Relaxed structures from a DFT study of Ni at the coincidence interface of Mo(110) with N-terminated wurtzite AlN(000-1)

They can include metastable forms and reference structures, such as a clean host or a free molecule. Learned potentials proposed many of the starting structures, and made any amorphous part.

A periodic cell (Al40Mo71N40Ni), relaxed in r2SCAN with the first 32 atoms held:
152
Lattice="-2.7286 7.7175 0 -10.9142 0 0 -1.0442 -0.6612 23.7837" pbc="T T T"
N -10.884 4.419 20.343
N -5.427 4.419 20.343
N -8.123 -0.19 20.369
N -2.667 -0.19 20.369
N -10.875 1.337 20.422
N -5.418 1.337 20.422
N -8.164 2.907 20.392
N -2.707 2.907 20.392
N -13.583 5.993 20.377
N -8.126 5.993 20.377
Al -9.059 1.349 21.027
Al -3.602 1.349 21.027
Al -11.819 2.879 21.017
Al -6.362 2.879 21.017
Al -9.093 4.477 21.002
Al -3.636 4.477 21.002
Al -11.752 5.965 21.004
Al -6.295 5.965 21.004
Al -11.789 -0.212 21.061
Al -6.333 -0.212 21.061
Mo -10.664 1.088 23.52
Mo -5.207 1.088 23.52
Mo -7.94 1.014 23.633
Mo -2.483 1.014 23.633
Mo -8.805 3.602 23.628
Mo -3.348 3.602 23.628
Mo -9.786 6.134 23.608
Mo -4.329 6.134 23.608
Mo -11.526 3.683 23.651
Mo -6.069 3.683 23.651
Mo -12.526 6.201 23.652
Mo -7.07 6.201 23.652
Mo -10.532 0.435 2.021
Mo -7.816 0.428 2
Mo -5.077 0.435 2.026
Mo -2.36 0.428 1.999
Mo -11.425 2.987 2.012
Mo -8.714 2.986 2.021
Mo -5.968 2.987 2.014
Mo -3.259 2.986 2.018
Mo -12.355 5.562 2.034
Mo -9.611 5.578 2.042
Mo -6.899 5.562 2.035
Mo -4.157 5.579 2.042
Mo -9.618 1.706 4.242
Mo -4.164 1.706 4.249
Mo -2.352 4.281 4.249
Mo -8.719 6.859 4.248
Mo -3.265 6.86 4.25
Mo -6.899 1.714 4.26
Mo -1.443 1.716 4.255
Mo -10.528 4.279 4.263
Mo -7.804 4.283 4.258
Mo -5.076 4.28 4.265
Mo -11.445 6.857 4.257
Mo -5.992 6.857 4.261
Mo -10.541 0.425 6.489
Mo -7.799 0.42 6.49
Mo -5.091 0.43 6.492
Mo -2.355 0.417 6.483
Mo -11.454 2.992 6.454
Mo -8.715 2.996 6.495
Mo -5.997 3.005 6.478
Mo -3.273 3.002 6.508
Mo -12.356 5.563 6.474
Mo -9.626 5.561 6.498
Mo -6.902 5.566 6.496
Mo -4.173 5.563 6.493
Mo -9.663 1.708 8.685
Mo -6.938 1.703 8.735
Mo -4.2 1.717 8.69
Mo -1.481 1.701 8.729
Mo -10.536 4.29 8.7
Mo -2.35 4.271 8.69
Mo -8.68 6.829 8.748
Mo -3.249 6.836 8.713
Mo -11.432 6.863 8.725
Mo -5.968 6.896 8.73
Mo -7.795 4.284 8.776
Mo -5.106 4.328 8.768
Mo -10.618 0.374 10.87
Mo -5.195 0.396 10.88
Mo -7.767 0.452 10.858
Mo -2.315 0.456 10.86
Mo -8.891 2.942 10.906
Mo -6.077 2.926 10.909
Mo -11.557 2.986 10.902
Mo -3.426 2.992 10.916
Mo -9.599 5.435 10.868
Mo -4.07 5.495 10.908
Mo -12.223 5.588 10.887
Ni -6.626 5.735 10.926
N -6.346 -0.183 12.791
N -0.896 -0.172 12.818
N -9.018 1.335 12.766
N -3.557 1.35 12.762
N -9.058 4.405 12.83
N -3.618 4.402 12.882
N -6.315 5.975 12.922
N -11.76 2.893 13.027
N -6.315 2.914 13.009
N -11.82 5.947 13.004
Al -8.114 5.961 13.411
Al -8.152 -0.224 13.496
Al -2.693 -0.205 13.501
Al -10.851 1.355 13.487
Al -5.395 1.369 13.472
Al -8.102 2.887 13.521
Al -2.637 2.89 13.532
Al -10.857 4.427 13.514
Al -5.413 4.447 13.511
Al -13.62 5.969 13.484
N -8.143 5.98 15.336
N -8.126 -0.183 15.378
N -2.674 -0.182 15.381
N -10.84 1.332 15.38
N -5.384 1.337 15.366
N -8.142 2.888 15.396
N -2.683 2.889 15.407
N -10.847 4.437 15.414
N -5.402 4.442 15.411
N -13.614 5.983 15.381
Al -6.317 -0.199 15.973
Al -0.868 -0.193 15.993
Al -9.052 1.346 16.009
Al -3.599 1.349 16.009
Al -11.772 2.884 15.984
Al -6.32 2.884 15.979
Al -9.05 4.446 15.991
Al -3.604 4.441 16.002
Al -11.79 5.98 15.969
Al -6.338 5.984 15.972
N -11.792 -0.189 17.879
N -6.331 -0.192 17.866
N -9.07 1.351 17.896
N -3.616 1.351 17.896
N -11.798 2.877 17.882
N -6.342 2.876 17.878
N -9.058 4.445 17.88
N -3.606 4.443 17.887
N -11.795 5.987 17.864
N -6.34 5.988 17.864
Al -8.135 -0.194 18.481
Al -2.681 -0.193 18.485
Al -10.875 1.342 18.508
Al -5.42 1.34 18.505
Al -8.15 2.9 18.493
Al -2.694 2.899 18.494
Al -10.878 4.434 18.46
Al -5.424 4.433 18.462
Al -13.595 5.989 18.485
Al -8.138 5.989 18.486

A periodic cell (Al40Mo71N40Ni), relaxed in r2SCAN with the first 32 atoms held:
152
Lattice="-2.7286 7.7175 0 -10.9142 0 0 -1.0442 -0.6612 23.7837" pbc="T T T"
N -10.884 4.419 20.343
N -5.427 4.419 20.343
N -8.123 -0.19 20.369
N -2.667 -0.19 20.369
N -10.875 1.337 20.422
N -5.418 1.337 20.422
N -8.164 2.907 20.392
N -2.707 2.907 20.392
N -13.583 5.993 20.377
N -8.126 5.993 20.377
Al -9.059 1.349 21.027
Al -3.602 1.349 21.027
Al -11.819 2.879 21.017
Al -6.362 2.879 21.017
Al -9.093 4.477 21.002
Al -3.636 4.477 21.002
Al -11.752 5.965 21.004
Al -6.295 5.965 21.004
Al -11.789 -0.212 21.061
Al -6.333 -0.212 21.061
Mo -10.664 1.088 23.52
Mo -5.207 1.088 23.52
Mo -7.94 1.014 23.633
Mo -2.483 1.014 23.633
Mo -8.805 3.602 23.628
Mo -3.348 3.602 23.628
Mo -9.786 6.134 23.608
Mo -4.329 6.134 23.608
Mo -11.526 3.683 23.651
Mo -6.069 3.683 23.651
Mo -12.526 6.201 23.652
Mo -7.07 6.201 23.652
Mo -10.519 0.442 2.021
Mo -7.802 0.435 2.002
Mo -5.065 0.441 2.026
Mo -2.346 0.434 2
Mo -11.412 2.995 2.013
Mo -8.699 2.991 2.022
Mo -5.956 2.995 2.013
Mo -3.246 2.99 2.02
Mo -12.344 5.569 2.033
Mo -9.598 5.582 2.04
Mo -6.886 5.57 2.036
Mo -4.143 5.584 2.042
Mo -9.597 1.714 4.246
Mo -4.145 1.715 4.243
Mo -3.243 6.868 4.247
Mo -6.876 1.721 4.262
Mo -1.421 1.718 4.257
Mo -10.508 4.287 4.26
Mo -7.784 4.288 4.257
Mo -5.055 4.285 4.264
Mo -2.331 4.29 4.253
Mo -11.422 6.862 4.256
Mo -8.699 6.869 4.255
Mo -5.971 6.862 4.257
Mo -10.506 0.435 6.489
Mo -7.778 0.438 6.487
Mo -5.051 0.432 6.495
Mo -2.332 0.438 6.487
Mo -11.419 3.008 6.455
Mo -8.687 3.009 6.506
Mo -5.963 3.004 6.481
Mo -3.237 3.013 6.496
Mo -12.324 5.577 6.471
Mo -9.592 5.573 6.505
Mo -6.865 5.566 6.49
Mo -4.152 5.578 6.484
Mo -9.627 1.73 8.7
Mo -4.183 1.732 8.736
Mo -1.44 1.719 8.719
Mo -10.509 4.311 8.703
Mo -2.317 4.291 8.676
Mo -8.671 6.848 8.707
Mo -11.386 6.888 8.733
Mo -5.931 6.881 8.728
Mo -3.209 6.854 8.699
Mo -6.891 1.704 8.773
Mo -7.747 4.263 8.77
Mo -5.044 4.294 8.778
Mo -5.063 0.347 10.895
Mo -10.557 0.414 10.872
Mo -7.713 0.488 10.87
Mo -2.273 0.482 10.852
Mo -11.552 3.023 10.913
Mo -8.898 2.971 10.914
Ni -6.211 3.003 10.937
Mo -3.33 2.981 10.889
Mo -9.529 5.502 10.905
Mo -4.052 5.515 10.886
Mo -12.196 5.622 10.875
Mo -6.744 5.716 10.887
N -9.042 1.344 12.749
N -3.606 1.348 12.71
N -6.377 -0.165 12.812
N -0.923 -0.17 12.811
N -3.655 4.404 12.846
N -6.355 2.892 12.937
N -9.091 4.414 12.868
N -11.789 2.903 13.033
N -6.381 5.944 13.008
N -11.848 5.958 13.009
Al -8.183 -0.213 13.494
Al -2.727 -0.217 13.482
Al -10.88 1.361 13.482
Al -5.443 1.384 13.469
Al -8.118 2.894 13.522
Al -2.672 2.897 13.518
Al -10.89 4.438 13.523
Al -5.45 4.402 13.49
Al -13.65 5.968 13.473
Al -8.181 5.975 13.481
N -8.153 -0.178 15.379
N -2.698 -0.176 15.369
N -10.861 1.334 15.374
N -5.409 1.343 15.362
N -8.159 2.889 15.398
N -2.709 2.887 15.393
N -10.873 4.439 15.422
N -5.423 4.428 15.4
N -13.64 5.981 15.373
N -8.178 5.986 15.376
Al -6.346 -0.188 15.986
Al -0.891 -0.192 15.986
Al -9.075 1.349 16.009
Al -3.622 1.349 16.005
Al -11.797 2.884 15.979
Al -6.34 2.885 15.989
Al -9.077 4.443 16.003
Al -3.628 4.439 15.996
Al -11.816 5.984 15.969
Al -6.353 5.98 15.959
N -11.805 -0.189 17.874
N -6.346 -0.187 17.874
N -9.084 1.353 17.896
N -3.629 1.351 17.893
N -11.813 2.877 17.879
N -6.355 2.877 17.883
N -9.072 4.443 17.887
N -3.618 4.442 17.883
N -11.809 5.989 17.864
N -6.349 5.987 17.858
Al -8.149 -0.193 18.484
Al -2.692 -0.194 18.482
Al -10.888 1.343 18.506
Al -5.43 1.342 18.509
Al -8.162 2.899 18.497
Al -2.706 2.899 18.494
Al -10.892 4.434 18.46
Al -5.434 4.434 18.462
Al -13.608 5.989 18.484
Al -8.148 5.99 18.484

A periodic cell (Al40Mo71N40Ni), relaxed in r2SCAN with the first 32 atoms held:
152
Lattice="-2.7286 7.7175 0 -10.9142 0 0 -1.0442 -0.6612 23.7837" pbc="T T T"
N -10.884 4.419 20.343
N -5.427 4.419 20.343
N -8.123 -0.19 20.369
N -2.667 -0.19 20.369
N -10.875 1.337 20.422
N -5.418 1.337 20.422
N -8.164 2.907 20.392
N -2.707 2.907 20.392
N -13.583 5.993 20.377
N -8.126 5.993 20.377
Al -9.059 1.349 21.027
Al -3.602 1.349 21.027
Al -11.819 2.879 21.017
Al -6.362 2.879 21.017
Al -9.093 4.477 21.002
Al -3.636 4.477 21.002
Al -11.752 5.965 21.004
Al -6.295 5.965 21.004
Al -11.789 -0.212 21.061
Al -6.333 -0.212 21.061
Mo -10.664 1.088 23.52
Mo -5.207 1.088 23.52
Mo -7.94 1.014 23.633
Mo -2.483 1.014 23.633
Mo -8.805 3.602 23.628
Mo -3.348 3.602 23.628
Mo -9.786 6.134 23.608
Mo -4.329 6.134 23.608
Mo -11.526 3.683 23.651
Mo -6.069 3.683 23.651
Mo -12.526 6.201 23.652
Mo -7.07 6.201 23.652
Mo -10.522 0.449 2.016
Mo -7.805 0.442 1.999
Mo -5.064 0.449 2.021
Mo -2.348 0.443 2
Mo -11.416 3.002 2.01
Mo -8.704 2.997 2.018
Mo -5.957 3.002 2.011
Mo -3.247 2.997 2.016
Mo -12.347 5.576 2.031
Mo -9.602 5.593 2.036
Mo -6.89 5.578 2.033
Mo -4.145 5.593 2.041
Mo -9.608 1.729 4.24
Mo -4.149 1.726 4.246
Mo -7.795 4.305 4.25
Mo -8.704 6.884 4.249
Mo -3.248 6.88 4.244
Mo -6.881 1.733 4.252
Mo -1.424 1.729 4.252
Mo -10.517 4.3 4.255
Mo -5.054 4.299 4.256
Mo -2.333 4.304 4.251
Mo -11.432 6.879 4.254
Mo -5.973 6.876 4.255
Mo -10.516 0.454 6.498
Mo -7.792 0.458 6.48
Mo -5.057 0.454 6.489
Mo -2.325 0.452 6.488
Mo -11.427 3.03 6.462
Mo -8.694 3.026 6.491
Mo -5.976 3.03 6.46
Mo -3.229 3.032 6.483
Mo -12.335 5.598 6.473
Mo -9.617 5.598 6.481
Mo -6.872 5.597 6.47
Mo -4.155 5.601 6.496
Mo -6.895 1.739 8.733
Mo -9.634 1.757 8.692
Mo -4.167 1.769 8.685
Mo -10.522 4.326 8.69
Mo -7.809 4.326 8.696
Mo -5.043 4.328 8.701
Mo -2.321 4.307 8.697
Mo -8.688 6.858 8.691
Mo -3.211 6.87 8.715
Mo -1.445 1.726 8.752
Mo -11.386 6.91 8.754
Mo -5.952 6.908 8.754
Ni -5.071 0.478 10.587
Mo -10.509 0.426 10.909
Mo -7.769 0.526 10.865
Mo -2.263 0.495 10.881
Mo -3.433 2.897 10.916
Mo -11.513 3.024 10.904
Mo -8.84 3.108 10.889
Mo -6.131 3.097 10.904
Mo -4.046 5.502 10.912
Mo -12.185 5.643 10.899
Mo -6.692 5.596 10.917
Mo -9.459 5.708 10.962
N -6.425 -0.288 12.79
N -0.909 -0.187 12.804
N -9.05 1.302 12.773
N -3.529 1.366 12.779
N -9.073 4.382 12.876
N -3.63 4.402 12.881
N -6.316 2.844 12.993
N -11.766 2.894 13.022
N -11.847 5.919 13.016
N -6.377 5.953 12.999
Al -5.393 1.264 13.367
Al -8.188 -0.258 13.508
Al -2.711 -0.212 13.497
Al -10.876 1.35 13.5
Al -8.114 2.845 13.523
Al -2.644 2.892 13.543
Al -10.868 4.417 13.534
Al -5.424 4.401 13.514
Al -8.173 5.939 13.506
Al -13.638 5.956 13.494
N -5.398 1.298 15.318
N -8.15 -0.2 15.392
N -2.684 -0.197 15.381
N -10.858 1.322 15.386
N -8.152 2.864 15.398
N -2.693 2.882 15.417
N -10.861 4.423 15.432
N -5.412 4.414 15.412
N -13.629 5.973 15.389
N -8.163 5.958 15.39
Al -6.336 -0.207 15.98
Al -0.884 -0.204 15.999
Al -9.068 1.329 16.014
Al -3.621 1.333 15.991
Al -6.323 2.847 15.96
Al -11.788 2.873 15.996
Al -9.064 4.417 16.01
Al -3.616 4.428 16.007
Al -11.806 5.966 15.982
Al -6.342 5.964 15.974
N -11.8 -0.196 17.883
N -6.34 -0.198 17.872
N -9.08 1.342 17.901
N -3.627 1.342 17.887
N -11.807 2.868 17.891
N -6.346 2.862 17.87
N -9.065 4.431 17.892
N -3.613 4.435 17.891
N -11.804 5.978 17.873
N -6.343 5.977 17.867
Al -8.143 -0.202 18.483
Al -2.69 -0.2 18.482
Al -10.882 1.335 18.511
Al -5.425 1.332 18.505
Al -8.153 2.888 18.493
Al -2.703 2.889 18.492
Al -10.885 4.425 18.464
Al -5.431 4.421 18.459
Al -13.604 5.981 18.488
Al -8.144 5.981 18.483

A periodic cell (Al40Mo71N40Ni), relaxed in r2SCAN with the first 32 atoms held:
152
Lattice="-2.7286 7.7175 0 -10.9142 0 0 -1.0442 -0.6612 23.7837" pbc="T T T"
N -10.884 4.419 20.343
N -5.427 4.419 20.343
N -8.123 -0.19 20.369
N -2.667 -0.19 20.369
N -10.875 1.337 20.422
N -5.418 1.337 20.422
N -8.164 2.907 20.392
N -2.707 2.907 20.392
N -13.583 5.993 20.377
N -8.126 5.993 20.377
Al -9.059 1.349 21.027
Al -3.602 1.349 21.027
Al -11.819 2.879 21.017
Al -6.362 2.879 21.017
Al -9.093 4.477 21.002
Al -3.636 4.477 21.002
Al -11.752 5.965 21.004
Al -6.295 5.965 21.004
Al -11.789 -0.212 21.061
Al -6.333 -0.212 21.061
Mo -10.664 1.088 23.52
Mo -5.207 1.088 23.52
Mo -7.94 1.014 23.633
Mo -2.483 1.014 23.633
Mo -8.805 3.602 23.628
Mo -3.348 3.602 23.628
Mo -9.786 6.134 23.608
Mo -4.329 6.134 23.608
Mo -11.526 3.683 23.651
Mo -6.069 3.683 23.651
Mo -12.526 6.201 23.652
Mo -7.07 6.201 23.652
Mo -10.515 0.446 2.019
Mo -7.797 0.44 2
Mo -5.057 0.447 2.019
Mo -2.342 0.44 2
Mo -11.408 3 2.01
Mo -8.696 2.994 2.017
Mo -5.949 2.999 2.011
Mo -3.239 2.996 2.019
Mo -12.339 5.574 2.028
Mo -9.593 5.589 2.04
Mo -6.881 5.573 2.033
Mo -4.137 5.589 2.04
Mo -9.591 1.724 4.24
Mo -4.134 1.723 4.247
Mo -8.687 6.875 4.246
Mo -3.232 6.876 4.244
Mo -6.866 1.726 4.257
Mo -1.41 1.726 4.253
Mo -10.501 4.295 4.256
Mo -7.774 4.3 4.253
Mo -5.042 4.295 4.259
Mo -2.32 4.296 4.252
Mo -11.417 6.874 4.254
Mo -5.96 6.871 4.255
Mo -7.765 0.449 6.479
Mo -5.039 0.44 6.484
Mo -2.304 0.445 6.479
Mo -10.502 0.451 6.497
Mo -11.406 3.024 6.458
Mo -8.674 3.022 6.49
Mo -5.948 3.022 6.467
Mo -3.214 3.021 6.499
Mo -12.312 5.596 6.466
Mo -9.583 5.596 6.491
Mo -6.841 5.582 6.486
Mo -4.133 5.591 6.486
Mo -9.605 1.747 8.684
Mo -6.864 1.736 8.743
Mo -4.162 1.701 8.682
Mo -1.432 1.735 8.737
Mo -10.491 4.33 8.695
Mo -7.756 4.306 8.706
Mo -4.996 4.299 8.737
Mo -2.268 4.339 8.68
Mo -11.362 6.91 8.741
Mo -8.653 6.862 8.711
Mo -5.901 6.886 8.738
Mo -3.193 6.873 8.714
Ni -3.286 2.995 10.543
Mo -10.523 0.443 10.888
Mo -7.725 0.513 10.868
Mo -4.958 0.494 10.889
Mo -2.249 0.462 10.89
Mo -11.47 3.023 10.882
Mo -6.056 3.015 10.929
Mo -8.801 3.054 10.873
Mo -9.492 5.572 10.914
Mo -6.669 5.627 10.906
Mo -12.175 5.661 10.902
Mo -4.056 5.509 10.963
N -6.408 -0.212 12.794
N -0.938 -0.168 12.82
N -9.061 1.333 12.771
N -3.65 1.254 12.789
N -9.104 4.4 12.877
N -3.67 4.479 12.891
N -11.832 2.906 12.957
N -6.324 2.883 13.031
N -6.405 5.933 13.025
N -11.864 5.955 13.012
Al -2.757 2.883 13.385
Al -8.199 -0.223 13.502
Al -2.747 -0.24 13.521
Al -5.447 1.32 13.504
Al -10.912 1.373 13.481
Al -8.13 2.879 13.526
Al -10.912 4.426 13.511
Al -5.442 4.428 13.546
Al -13.654 5.989 13.515
Al -8.196 5.956 13.496
N -2.728 2.88 15.333
N -8.163 -0.185 15.388
N -2.701 -0.195 15.4
N -10.88 1.339 15.368
N -5.428 1.319 15.389
N -8.173 2.881 15.403
N -10.89 4.429 15.41
N -5.432 4.427 15.438
N -13.638 5.989 15.402
N -8.19 5.976 15.39
Al -6.361 -0.202 16.004
Al -0.899 -0.192 16.002
Al -9.091 1.345 16.008
Al -3.625 1.35 15.991
Al -11.832 2.882 15.961
Al -6.352 2.874 15.992
Al -9.093 4.43 16.003
Al -3.624 4.426 15.987
Al -11.819 5.977 15.978
Al -6.366 5.974 15.986
N -6.354 -0.194 17.887
N -0.894 -0.189 17.885
N -9.093 1.348 17.897
N -3.632 1.352 17.889
N -11.825 2.875 17.87
N -6.362 2.872 17.889
N -9.081 4.437 17.888
N -3.618 4.436 17.881
N -11.811 5.984 17.871
N -6.358 5.984 17.877
Al -8.156 -0.196 18.485
Al -2.698 -0.193 18.482
Al -10.896 1.343 18.505
Al -5.433 1.339 18.506
Al -8.168 2.895 18.495
Al -2.712 2.896 18.493
Al -10.899 4.427 18.459
Al -5.436 4.428 18.459
Al -13.611 5.985 18.482
Al -8.156 5.983 18.488

A periodic cell (Al40Mo71N40Ni), relaxed in r2SCAN with the first 32 atoms held:
152
Lattice="-2.7286 7.7175 0 -10.9142 0 0 -1.0442 -0.6612 23.7837" pbc="T T T"
N -10.884 4.419 20.343
N -5.427 4.419 20.343
N -8.123 -0.19 20.369
N -2.667 -0.19 20.369
N -10.875 1.337 20.422
N -5.418 1.337 20.422
N -8.164 2.907 20.392
N -2.707 2.907 20.392
N -13.583 5.993 20.377
N -8.126 5.993 20.377
Al -9.059 1.349 21.027
Al -3.602 1.349 21.027
Al -11.819 2.879 21.017
Al -6.362 2.879 21.017
Al -9.093 4.477 21.002
Al -3.636 4.477 21.002
Al -11.752 5.965 21.004
Al -6.295 5.965 21.004
Al -11.789 -0.212 21.061
Al -6.333 -0.212 21.061
Mo -10.664 1.088 23.52
Mo -5.207 1.088 23.52
Mo -7.94 1.014 23.633
Mo -2.483 1.014 23.633
Mo -8.805 3.602 23.628
Mo -3.348 3.602 23.628
Mo -9.786 6.134 23.608
Mo -4.329 6.134 23.608
Mo -11.526 3.683 23.651
Mo -6.069 3.683 23.651
Mo -12.526 6.201 23.652
Mo -7.07 6.201 23.652
Mo -10.538 0.427 2.021
Mo -7.821 0.42 1.999
Mo -5.08 0.425 2.02
Mo -2.363 0.419 1.997
Mo -11.428 2.979 2.007
Mo -8.716 2.977 2.017
Mo -5.971 2.978 2.007
Mo -3.26 2.976 2.018
Mo -12.36 5.556 2.029
Mo -9.618 5.569 2.04
Mo -6.904 5.553 2.029
Mo -4.16 5.57 2.039
Mo -9.629 1.693 4.243
Mo -4.17 1.692 4.238
Mo -7.812 4.264 4.242
Mo -2.351 4.265 4.247
Mo -11.454 6.845 4.249
Mo -8.726 6.844 4.246
Mo -3.268 6.845 4.243
Mo -6.905 1.697 4.253
Mo -1.447 1.696 4.256
Mo -10.54 4.268 4.254
Mo -5.083 4.265 4.256
Mo -5.997 6.843 4.255
Mo -10.545 0.4 6.485
Mo -7.819 0.402 6.481
Mo -5.093 0.411 6.487
Mo -2.36 0.4 6.478
Mo -11.462 2.976 6.461
Mo -8.729 2.974 6.491
Mo -5.998 2.97 6.46
Mo -3.274 2.979 6.485
Mo -12.374 5.549 6.487
Mo -9.646 5.545 6.479
Mo -6.914 5.54 6.47
Mo -4.178 5.541 6.478
Mo -9.679 1.678 8.699
Mo -6.943 1.677 8.737
Mo -4.196 1.675 8.706
Mo -1.463 1.712 8.686
Mo -7.825 4.239 8.684
Mo -2.37 4.241 8.703
Mo -10.54 4.272 8.704
Mo -5.074 4.27 8.7
Mo -11.448 6.842 8.735
Mo -8.715 6.823 8.716
Mo -6.009 6.795 8.683
Mo -3.285 6.834 8.74
Ni -2.42 0.412 10.543
Mo -6.769 5.586 10.846
Mo -10.665 0.314 10.899
Mo -5.176 0.359 10.887
Mo -7.782 0.451 10.884
Mo -11.567 2.935 10.907
Mo -8.89 2.926 10.905
Mo -6.077 2.992 10.908
Mo -9.579 5.455 10.877
Mo -4.076 5.466 10.936
Mo -12.23 5.58 10.878
Mo -3.485 2.92 10.965
N -6.353 -0.132 12.834
N -9.002 1.362 12.781
N -3.601 1.414 12.827
N -0.823 -0.181 12.85
N -9.066 4.425 12.871
N -3.603 4.425 12.877
N -6.329 6.007 12.927
N -11.774 2.887 13.011
N -6.311 2.937 13.024
N -11.797 5.951 13.001
Al -2.658 -0.137 13.396
Al -8.149 -0.205 13.515
Al -10.835 1.362 13.496
Al -5.396 1.401 13.512
Al -8.095 2.911 13.535
Al -10.861 4.425 13.522
Al -5.406 4.468 13.519
Al -13.591 5.982 13.509
Al -8.145 6.003 13.451
Al -2.647 2.901 13.557
N -2.666 -0.161 15.336
N -8.13 -0.173 15.394
N -10.834 1.351 15.387
N -5.392 1.356 15.399
N -8.138 2.903 15.41
N -2.676 2.909 15.426
N -10.848 4.443 15.422
N -5.395 4.46 15.415
N -13.602 5.988 15.398
N -8.143 6 15.357
Al -6.32 -0.18 15.991
Al -0.872 -0.18 15.978
Al -9.05 1.361 16.018
Al -3.592 1.355 15.998
Al -11.77 2.894 15.998
Al -6.318 2.905 15.993
Al -9.049 4.458 15.998
Al -3.6 4.455 16.015
Al -11.786 5.988 15.983
Al -6.324 6.015 15.957
N -11.792 -0.182 17.873
N -6.332 -0.184 17.879
N -9.069 1.359 17.904
N -3.611 1.357 17.893
N -11.796 2.884 17.892
N -6.341 2.889 17.889
N -3.606 4.45 17.896
N -9.057 4.454 17.886
N -11.792 5.993 17.874
N -6.336 6 17.858
Al -8.134 -0.188 18.485
Al -2.678 -0.185 18.482
Al -10.875 1.346 18.506
Al -5.415 1.35 18.503
Al -8.149 2.908 18.495
Al -2.693 2.904 18.493
Al -10.876 4.439 18.464
Al -5.424 4.445 18.462
Al -13.596 5.997 18.484
Al -8.134 5.997 18.484

A periodic cell (Al40Mo71N40Ni), relaxed in r2SCAN with the first 32 atoms held:
152
Lattice="-2.7286 7.7175 0 -10.9142 0 0 -1.0442 -0.6612 23.7837" pbc="T T T"
N -10.884 4.419 20.343
N -5.427 4.419 20.343
N -8.123 -0.19 20.369
N -2.667 -0.19 20.369
N -10.875 1.337 20.422
N -5.418 1.337 20.422
N -8.164 2.907 20.392
N -2.707 2.907 20.392
N -13.583 5.993 20.377
N -8.126 5.993 20.377
Al -9.059 1.349 21.027
Al -3.602 1.349 21.027
Al -11.819 2.879 21.017
Al -6.362 2.879 21.017
Al -9.093 4.477 21.002
Al -3.636 4.477 21.002
Al -11.752 5.965 21.004
Al -6.295 5.965 21.004
Al -11.789 -0.212 21.061
Al -6.333 -0.212 21.061
Mo -10.664 1.088 23.52
Mo -5.207 1.088 23.52
Mo -7.94 1.014 23.633
Mo -2.483 1.014 23.633
Mo -8.805 3.602 23.628
Mo -3.348 3.602 23.628
Mo -9.786 6.134 23.608
Mo -4.329 6.134 23.608
Mo -11.526 3.683 23.651
Mo -6.069 3.683 23.651
Mo -12.526 6.201 23.652
Mo -7.07 6.201 23.652
Mo -10.532 0.43 2.021
Mo -7.814 0.425 2.002
Mo -5.074 0.429 2.019
Mo -2.356 0.424 2
Mo -11.425 2.984 2.01
Mo -8.715 2.98 2.018
Mo -5.966 2.983 2.007
Mo -3.256 2.98 2.019
Mo -12.355 5.559 2.033
Mo -9.611 5.574 2.039
Mo -6.897 5.558 2.032
Mo -4.153 5.574 2.04
Mo -9.622 1.699 4.241
Mo -4.162 1.699 4.243
Mo -7.8 4.271 4.25
Mo -8.717 6.852 4.244
Mo -6.895 1.7 4.251
Mo -1.437 1.702 4.257
Mo -10.53 4.271 4.262
Mo -5.071 4.272 4.259
Mo -2.348 4.273 4.251
Mo -11.447 6.849 4.256
Mo -5.986 6.848 4.251
Mo -3.259 6.85 4.253
Mo -10.536 0.413 6.49
Mo -7.807 0.41 6.477
Mo -5.071 0.409 6.496
Mo -2.35 0.412 6.486
Mo -11.456 2.986 6.471
Mo -8.714 2.982 6.49
Mo -5.985 2.982 6.46
Mo -3.254 2.984 6.489
Mo -12.359 5.549 6.487
Mo -9.631 5.552 6.481
Mo -6.898 5.556 6.469
Mo -4.175 5.553 6.495
Mo -9.657 1.694 8.696
Mo -6.935 1.683 8.731
Mo -4.198 1.704 8.706
Mo -1.479 1.695 8.739
Mo -10.52 4.274 8.699
Mo -7.802 4.261 8.684
Mo -5.103 4.263 8.678
Mo -2.374 4.269 8.726
Mo -11.421 6.842 8.74
Mo -8.694 6.827 8.699
Mo -3.236 6.845 8.739
Mo -5.942 6.839 8.756
Ni -3.964 5.408 10.719
Mo -10.644 0.337 10.88
Mo -5.147 0.347 10.873
Mo -7.757 0.443 10.865
Mo -2.318 0.478 10.88
Mo -8.868 2.92 10.903
Mo -3.421 2.922 10.921
Mo -11.552 2.992 10.915
Mo -6.088 2.98 10.897
Mo -9.531 5.453 10.891
Mo -12.16 5.576 10.896
Mo -6.777 5.621 10.876
N -6.364 -0.159 12.826
N -0.891 -0.131 12.821
N -9.012 1.364 12.774
N -3.564 1.361 12.765
N -3.611 4.402 12.847
N -9.076 4.424 12.877
N -11.768 2.91 13.025
N -6.305 2.921 13.007
N -11.844 5.968 13.002
N -6.355 5.968 12.956
Al -13.665 5.978 13.446
Al -8.168 -0.203 13.504
Al -2.692 -0.203 13.494
Al -10.849 1.377 13.495
Al -5.403 1.377 13.481
Al -8.095 2.909 13.53
Al -2.646 2.912 13.538
Al -10.875 4.447 13.525
Al -5.385 4.454 13.495
Al -8.158 5.985 13.471
N -8.137 -0.172 15.386
N -2.678 -0.173 15.377
N -10.841 1.348 15.386
N -5.388 1.347 15.374
N -8.142 2.901 15.406
N -2.685 2.896 15.412
N -10.858 4.449 15.423
N -5.399 4.45 15.406
N -13.624 5.992 15.364
N -8.154 5.995 15.371
Al -6.329 -0.182 15.987
Al -0.871 -0.184 15.986
Al -9.056 1.36 16.014
Al -3.602 1.356 16.009
Al -11.778 2.894 15.99
Al -6.319 2.898 15.981
Al -9.06 4.453 16.002
Al -3.605 4.452 15.999
Al -11.806 5.992 15.967
Al -6.337 5.99 15.971
N -11.794 -0.184 17.876
N -6.336 -0.184 17.876
N -9.073 1.358 17.901
N -3.617 1.355 17.898
N -11.801 2.883 17.887
N -6.343 2.884 17.881
N -9.063 4.45 17.887
N -3.607 4.448 17.887
N -11.801 5.993 17.864
N -6.34 5.992 17.865
Al -8.14 -0.189 18.482
Al -2.682 -0.189 18.483
Al -10.878 1.347 18.507
Al -5.421 1.347 18.506
Al -8.152 2.905 18.494
Al -2.696 2.904 18.493
Al -10.883 4.44 18.461
Al -5.425 4.438 18.462
Al -13.599 5.994 18.485
Al -8.14 5.995 18.485
